Computed values

formula	symmetry	theory	result
tetragonal Ge<sub>2</sub>HLa<sub>2</sub>Sc<sub>2</sub>	No. 139	r²SCAN	d<sub>NN</sub>(Sc–H) 2.18 Å; d<sub>NN</sub>(La–H) 2.90 Å; d<sub>NN</sub>(Sc–Ge) 2.92 Å
tetragonal Br<sub>7</sub>Cs<sub>3</sub>Pd<sub>2</sub>	No. 139	r2SCAN+rVV10	d<sub>NN</sub>(Pd–Br) 2.62 Å; d<sub>NN</sub>(Cs–Br) 3.60 Å
trigonal AsHgP	No. 156	r2SCAN+rVV10	d<sub>NN</sub>(As–P) 2.36 Å; shortest Hg–Hg distance 3.41 Å
tetragonal V<sub>3</sub>W	No. 123	r²SCAN	shortest V–V distance 2.63 Å; d<sub>NN</sub>(V–W) 2.63 Å
orthorhombic Si<sub>5</sub>V<sub>6</sub>	No. 72	r²SCAN	d<sub>NN</sub>(V–Si) 2.35 Å; shortest Si–Si distance 2.40 Å; shortest V–V distance 2.40 Å
monoclinic Mn<sub>2</sub>Pd<sub>8</sub>Ta	No. 12	r²SCAN	d<sub>NN</sub>(Mn–Pd) 2.68 Å; d<sub>NN</sub>(Ta–Pd) 2.72 Å; shortest Pd–Pd distance 2.74 Å
rhombohedral Cu<sub>3</sub>F<sub>12</sub>PdRb<sub>2</sub>	No. 166	r2SCAN+U	d<sub>NN</sub>(Cu–F) 1.90 Å; d<sub>NN</sub>(Pd–F) 1.92 Å; d<sub>NN</sub>(Rb–F) 2.96 Å
monoclinic Li<sub>3</sub>Mn<sub>2</sub>S<sub>6</sub>Ti	No. 12	r²SCAN	d<sub>NN</sub>(Mn–S) 2.42 Å; d<sub>NN</sub>(Ti–S) 2.43 Å; d<sub>NN</sub>(Li–S) 2.58 Å
tetragonal As<sub>4</sub>La<sub>2</sub>Rh<sub>3</sub>V	No. 115	r²SCAN	d<sub>NN</sub>(Rh–As) 2.45 Å; d<sub>NN</sub>(V–As) 2.55 Å; d<sub>NN</sub>(La–As) 3.23 Å
tetragonal CaLa<sub>2</sub>Rh<sub>4</sub>Sb<sub>3</sub>	No. 115	r²SCAN	d<sub>NN</sub>(Rh–Sb) 2.55 Å; d<sub>NN</sub>(Ca–Rh) 2.76 Å; d<sub>NN</sub>(La–Sb) 3.37 Å
monoclinic AuBa<sub>6</sub>Zn<sub>2</sub>	No. 12	r²SCAN	shortest Zn–Zn distance 2.37 Å; d<sub>NN</sub>(Ba–Zn) 3.20 Å; d<sub>NN</sub>(Ba–Au) 3.24 Å
TbCo5P3	Pnma	r²SCAN	d<sub>NN</sub>(Co–P) 2.13 Å; d<sub>NN</sub>(Tb–P) 2.78 Å
orthorhombic Ca<sub>3</sub>Sb<sub>4</sub>	No. 43	r2SCAN+rVV10	shortest Sb–Sb distance 2.92 Å; d<sub>NN</sub>(Ca–Sb) 3.18 Å
monoclinic H<sub>2</sub>I<sub>2</sub>Ni	No. 12	r2SCAN+U+rVV10	shortest H–H distance 0.74 Å; d<sub>NN</sub>(Ni–I) 2.75 Å
tetragonal Au<sub>2</sub>CaGa<sub>2</sub>	No. 139	r²SCAN	d<sub>NN</sub>(Au–Ga) 2.60 Å; d<sub>NN</sub>(Ca–Au) 3.28 Å
RbCuCl3	C2/c	r2SCAN+rVV10	d<sub>NN</sub>(Cu–Cl) 2.29 Å; d<sub>NN</sub>(Rb–Cl) 3.35 Å